Calculated properties

tetragonal Ni<sub>12</sub>P<sub>5</sub> / r²SCAN / plasma frequency ω<sub>p</sub>: 3.09 eV / RMS Fermi velocity: 2.66 ×10⁵ m/s / figure of merit ρ<sub>0λ</sub>: 15.4 ×10⁻¹⁶ Ω m² / smallest intraband plasma frequency: 2.86 eV / maximum plasma energy ħω_p: 3.49 eV / ρ<sub>0λ</sub> along the best axis: 11.3 ×10⁻¹⁶ Ω m²
Ti3RhGa2 (P4/mmm) / r²SCAN / CIE L*: 77 / CIE 1976 a* coordinate: 2 / CIELAB b* (+ yellow, − blue): 2 / C*: 2
intermetallic La<sub>6</sub>Ag<sub>2</sub>In (Immm, #71) / r²SCAN / cell volume per atom: 32.5 A^3/atom
Y2Co3Ru3B4 (P2/m) / r²SCAN / electric field gradient (EFG) V<sub>zz</sub> at yttrium nuclei: 11.7 ×10²¹ V/m² / EFG asymmetry parameter η at the Y site: 0.46